First-principles data

We ran ωB97M-V//ωB97X-D3(BJ) on the gas-phase dissociative ionization e⁻ + GeMe3(OCH2CF3) → GeMe2(OCH2CF3) + CH3⁺ + 2 e⁻ (remark: not checked against measurements) and found that its minimum energy thermochemically required for the reaction at 0 K is 13.17 eV. When dissociative ionization of gaseous Si(CF₃) to Si + CF₃⁺ + 2 e⁻ by electron impact is calculated with PBE0-D3(BJ)//ωB97X-D3(BJ) (remark: not checked against measurements), the minimum energy thermochemically required for the reaction at 0 K is 11.80 eV. When dissociative ionization of gaseous MoCl₃ into MoCl₂ + Cl⁺ + 2 e⁻ by electron impact is calculated with r2SCAN-D4//ωB97X-D3(BJ) (remark: not checked against measurements), the minimum energy thermochemically required for the reaction at 0 K is 17.07 eV. We ran ωB97M-V//ωB97X-D3(BJ) on the gas-phase dissociative ionization e⁻ + Zn(OH)(Me-amd) → Zn(OH) + Me-amd⁺ (rearranged) + 2 e⁻ (Me-amd: N,N'-dimethylacetamidinato) (remark: not checked against measurements) and found that its minimum energy thermochemically required for the reaction at 0 K is 11.82 eV. When the gas-phase ion-pair formation e⁻ + EtCOOH → C2H5⁺ + HOCO⁻ + e⁻ (parent molecule: propionic acid) is calculated with ωB97M-V//ωB97X-D3(BJ) (remark: not checked against measurements), the minimum energy thermochemically required for the reaction at 0 K is 10.51 eV. When the gas-phase dissociative ionization e⁻ + HfCp2(OMe)2 → HfCp(OMe)2 + Cp⁺ + 2 e⁻ is calculated with ωB97M-V//ωB97X-D3(BJ) (remark: not checked against measurements), the minimum energy thermochemically required for the reaction at 0 K is 12.05 eV. When the gas-phase dissociative electron attachment e⁻ + V(vinyl)Cl3 → VCl3 + C2H3⁻ is calculated with PBE0-D3(BJ)//ωB97X-D3(BJ) (remark: not checked against measurements), the minimum energy thermochemically required for the reaction at 0 K is 1.55 eV. When the gas-phase dissociative ionization e⁻ + SiH2(CO) → SiH2 + CO⁺ + 2 e⁻ is calculated with r2SCAN-D4//ωB97X-D3(BJ) (remark: not checked against measurements), the minimum energy thermochemically required for the reaction at 0 K is 15.34 eV. When the gas-phase DI channel e⁻ + GeH₂FCl → 2e⁻ + GeHFCl⁺ + H is calculated with ωB97M-V//ωB97X-D3(BJ) (remark: not checked against measurements), the minimum energy thermochemically required for the reaction at 0 K is 11.93 eV. When the fragmentation of gaseous Zr(SiH₃)Cl₃ into ZrCl₃ and SiH₃⁻ upon electron capture is calculated with ωB97M-V//ωB97X-D3(BJ) (remark: not checked against measurements), the minimum energy thermochemically required for the reaction at 0 K is 0.89 eV. We ran CCSD(T)//ωB97X-D3(BJ) on the gas-phase electron-impact dissociative ionization Pd(OH)₂ + e⁻ → OH⁺ + Pd(OH) + 2e⁻ (remark: not checked against measurements) and found that its minimum energy thermochemically required for the reaction at 0 K is 15.42 eV. We ran ωB97M-V//ωB97X-D3(BJ) on the gas-phase dissociative ionization e⁻ + RhCl(CO)2 → RhCl(CO) + CO⁺ + 2 e⁻ (remark: not checked against measurements; a ground state's spin is unsure) and found that its minimum energy thermochemically required for the reaction at 0 K is 15.84 eV. We ran PBE0-D3(BJ)//ωB97X-D3(BJ) on the GaH₂⁻ + I dissociation channel of electron attachment to an isolated GaH₂I molecule (remark: not checked against measurements) and found that its minimum energy thermochemically required for the reaction at 0 K is 2.17 eV. We ran CCSD(T)//ωB97X-D3(BJ) on the gas-phase dissociative electron attachment e⁻ + GeH(OH)2 → Ge(OH)2⁻ + H (remark: not checked against measurements) and found that its minimum energy thermochemically required for the reaction at 0 K is 1.01 eV. When the gas-phase dissociative ionization e⁻ + GeMe2(iPr) → GeMe2 + iPr⁺ + 2 e⁻ is calculated with PBE0-D3(BJ)//ωB97X-D3(BJ) (remark: not checked against measurements; a structure keeps a stray imaginary mode), the minimum energy thermochemically required for the reaction at 0 K is 9.15 eV. When dissociative ionization of gaseous SiF₂ClI into SiF₂I + Cl⁺ + 2 e⁻ by electron impact is calculated with PBE0-D3(BJ)//ωB97X-D3(BJ) (remark: not checked against measurements), the minimum energy thermochemically required for the reaction at 0 K is 17.63 eV. We ran CCSD(T)//ωB97X-D3(BJ) on the gas-phase dissociative ionization e⁻ + (SiMeCl2)2 → CH3SiCl2SiCl2CH2 + H⁺ + 2 e⁻ (parent molecule: 1,1,2,2-tetrachloro-1,2-dimethyldisilane) (remark: not checked against measurements) and found that its minimum energy thermochemically required for the reaction at 0 K is 17.93 eV. We ran B2GP-PLYP-D3(BJ)//ωB97X-D3(BJ) on the TeO⁻ + O dissociation channel of electron attachment to an isolated TeO₂ molecule (remark: not checked against measurements) and found that its minimum energy thermochemically required for the reaction at 0 K is 2.24 eV. When the gas-phase electron-impact dissociative ionization Ta(NH₂)₄ + e⁻ → NH₂⁺ + Ta(NH₂)₃ + 2e⁻ is calculated with PBE0-D3(BJ)//ωB97X-D3(BJ) (remark: not checked against measurements), the minimum energy thermochemically required for the reaction at 0 K is 15.09 eV. We ran ωB97M-V//ωB97X-D3(BJ) on the gas-phase dissociative ionization e⁻ + BH2(SMe) → BH(SMe) + H⁺ + 2 e⁻ (remark: not checked against measurements) and found that its minimum energy thermochemically required for the reaction at 0 K is 17.90 eV. We ran B2GP-PLYP-D3(BJ)//ωB97X-D3(BJ) on the gas-phase dissociative ionization e⁻ + IrMeF → IrF + CH3⁺ + 2 e⁻ (remark: not checked against measurements; includes a large, rough spin-orbit shift; a ground state's spin is unsure) and found that its minimum energy thermochemically required for the reaction at 0 K is 12.64 eV. We ran CCSD(T)//ωB97X-D3(BJ) on dissociative ionization of gaseous ZrF₂(NH₂) into ZrF(NH₂) + F⁺ + 2 e⁻ by electron impact (remark: not checked against measurements; a ground state's spin is unsure) and found that its minimum energy thermochemically required for the reaction at 0 K is 24.40 eV. We ran PBE0-D3(BJ)//ωB97X-D3(BJ) on the gas-phase dissociative ionization e⁻ + Co(MeCp)(CO) → Co(MeCp)⁺ + CO + 2 e⁻ (remark: not checked against measurements) and found that its minimum energy thermochemically required for the reaction at 0 K is 8.61 eV. We ran ωB97M-V//ωB97X-D3(BJ) on the gas-phase dissociative electron attachment e⁻ + SiFCl2 → SiCl2⁻ + F (remark: not checked against measurements) and found that its minimum energy thermochemically required for the reaction at 0 K is 3.39 eV. When the gas-phase dissociative ionization e⁻ + ZnCl(dmp) → ZnCl⁺ + dmp + 2 e⁻ (dmp: 3-dimethylaminopropyl) is calculated with PBE0-D3(BJ)//ωB97X-D3(BJ) (remark: not checked against measurements), the minimum energy thermochemically required for the reaction at 0 K is 12.41 eV. When the gas-phase dissociative electron attachment e⁻ + TaO(OMe) → Ta(OMe)⁻ + O is calculated with B2GP-PLYP-D3(BJ)//ωB97X-D3(BJ) (remark: not checked against measurements), the minimum energy thermochemically required for the reaction at 0 K is 8.05 eV. We ran PBE0-D3(BJ)//ωB97X-D3(BJ) on the electron-induced dipolar dissociation of gaseous BBr₂ into Br⁻ and BBr⁺ (remark: not checked against measurements) and found that its minimum energy thermochemically required for the reaction at 0 K is 9.29 eV. We ran r2SCAN-D4//ωB97X-D3(BJ) on the gas-phase dissociative ionization e⁻ + IF → I⁺ + F + 2 e⁻ (remark: not checked against measurements) and found that its minimum energy thermochemically required for the reaction at 0 K is 13.07 eV. We ran PBE0-D3(BJ)//ωB97X-D3(BJ) on the gas-phase dissociative ionization e⁻ + HfCl3(OPh) → HfCl3 + OPh⁺ + 2 e⁻ (remark: not checked against measurements) and found that its minimum energy thermochemically required for the reaction at 0 K is 13.18 eV. We ran B2GP-PLYP-D3(BJ)//ωB97X-D3(BJ) on the gas-phase ion-pair formation e⁻ + V(NMe2) → V⁺ + NMe2⁻ + e⁻ (remark: not checked against measurements) and found that its minimum energy thermochemically required for the reaction at 0 K is 9.02 eV. When the gas-phase dissociative ionization e⁻ + GaH(NMe2) → GaH + NMe2⁺ + 2 e⁻ is calculated with PBE0-D3(BJ)//ωB97X-D3(BJ) (remark: not checked against measurements; a ground state's spin is unsure; the ion is taken intact, though it has a lower isomer), the minimum energy thermochemically required for the reaction at 0 K is 10.31 eV. When the gas-phase dissociative ionization e⁻ + 1-C6H12 → CH3CH2CHCH2CHCH2 + H⁺ + 2 e⁻ (parent molecule: 1-hexene) is calculated with B2GP-PLYP-D3(BJ)//ωB97X-D3(BJ) (remark: this method's mean absolute error is over its lab check's limit), the minimum energy thermochemically required for the reaction at 0 K is 17.70 eV.